DFT results

## gaseous HfH2
ωB97M-V//PBE0-D3(BJ) results
remark: spin-contaminated
ground-state spin multiplicity: 1

## gaseous Si(nPr)⁻, anion of: propylsilicon
ωB97M-V//ωB97X-D3(BJ) results
spin multiplicity of the ground state: 3